Calculated properties

We ran r2SCAN+rVV10 on ZrAs$_2$O$_5$ (space group No. 14) and found that its volume is 14 Å³ per atom. We ran r2SCAN meta-GGA on BaMgSn$_2$Se$_6$ (space group No. 1) and found that its volume is 31 Å³ per atom. We ran r2SCANh on Li$_5$GaS$_4$ (space group No. 11) and found that its volume is 17 Å³ per atom. We ran r2SCAN+rVV10 on Sc$_3$Ni$_5$Cu$_7$Cd$_3$ (space group No. 156) and found that its volume is 14 Å³ per atom.